BaTe3 (space group P-42_1m)
functional: HSE06 hybrid DFT
calculated minimum direct energy gap: 1.59 eV
calculated E_g (with SOC): 1.40 eV
density: 6.06 g/cm³
formation energy ΔE_cp relative to the most competing phases: 10 meV/atom

Y3RuO7 (space group C2221)
functional: HSE06 hybrid DFT
calculated minimum direct energy gap: 2.45 eV